* CdZn3Te4 [I-42m]: r2SCAN net magnetic moment μ 0.00 μ_B/atom
* Al3O7P [No. 14]: r2SCAN net magnetic moment μ 0.00 μ_B/atom
* Au5Bi2Sb4 [No. 15]: r2SCAN+D4 net magnetic moment μ 0.00 μ_B/atom
* Ge3IrNi [No. 62]: r2SCAN net magnetic moment μ 0.00 μ_B/atom
* CuInMg2Se4 [No. 8]: r2SCAN+rVV10 net magnetic moment μ 0.00 μ_B/atom
* GaGe2Hf2Te [No. 63]: r2SCAN+rVV10 net magnetic moment μ 0.00 μ_B/atom
* GdGe30InSe8Te24 [No. 8]: r2SCAN+rVV10 (remark: the magnetic order is undecided) net magnetic moment μ 0.11 μ_B/atom
* CoO4Os [No. 12]: HSE06 net magnetic moment μ 0.00 μ_B/atom
* Ba2KMo2O12Re [No. 15]: r2SCAN net magnetic moment μ 0.00 μ_B/atom
* B2CaO8Si2 [No. 2]: r2SCAN net magnetic moment μ 0.00 μ_B/atom
* ordered ScTe0.5Se0.5 [No. 227]: r2SCAN net magnetic moment μ 0.00 μ_B/atom
* CoNb4S4 [No. 12]: r2SCAN (remark: the magnetic order is undecided) net magnetic moment μ 0.00 μ_B/atom